| Compound | Symmetry | Case | Theory | Remark | Result |
|---|---|---|---|---|---|
| Cr7Co | P4/mmm | middle pair | GGA-PBEsol | doubtful | near-Fermi-level density of states (DOS, window half-width ≈ 0.4 eV) 0.899 states/eV per atom; spin polarisation near the Fermi level 23.40 %; total spin moment ms of the cell 5.24 Bohr magnetons; largest atomic spin magnetic moment 1.056 Bohr magnetons |
| fcc plutonium dihydride | - | - | r2SCAN-L | not the ground state | near-Fermi-level density of states (DOS, window half-width ≈ 0.4 eV) 1.108 states/eV per atom; spin polarisation near the Fermi level 74.77 %; largest atomic spin magnetic moment 5.153 Bohr magnetons |
| Sr2MoAlO6 | Fm-3m | neutral Al-on-Mo antisite defect (Al_{Mo}), 40 atoms per supercell | mBEEF | - | near-Fermi-level density of states (DOS, window half-width ≈ 0.4 eV) 0.168 states/eV per atom; spin polarisation near the Fermi level 61.93 %; total spin moment ms of the cell 0.999 Bohr magnetons; largest atomic spin magnetic moment 0.318 Bohr magnetons |
| Nb2Mn3Al | P6_3/mmc | - | MS1 | - | near-Fermi-level density of states (DOS, window half-width ≈ 0.4 eV) 0.871 states/eV per atom; spin polarisation near the Fermi level 21.41 %; largest atomic spin magnetic moment 1.328 Bohr magnetons |
| Ga4N3P | R3m | neutral missing P atom (v_{P}), 32 atoms per supercell | r2SCAN+SOC | - | near-Fermi-level density of states (DOS, window half-width ≈ 0.4 eV) 0.119 states/eV per atom |
| V3Ni | Pm-3n | Ti at the vanadium position (Ti_{V}), site fraction 1/24 | HSE | - | near-Fermi-level density of states (DOS, window half-width ≈ 0.4 eV) 0.767 states/eV per atom |
| Hf2Ta5NbC8 | R3m | Zr substituting for Hf (site 2 of 2), 25% Zr | r2SCAN+SOC | - | near-Fermi-level density of states (DOS, window half-width ≈ 0.4 eV) 0.274 states/eV per atom |
| HfCoIn5 | P4/mmm | Al at the In position (Al_{In}) (12-fold site), site fraction 1/20 | rev-vdW-DF2 | - | near-Fermi-level density of states (DOS, window half-width ≈ 0.4 eV) 0.485 states/eV per atom |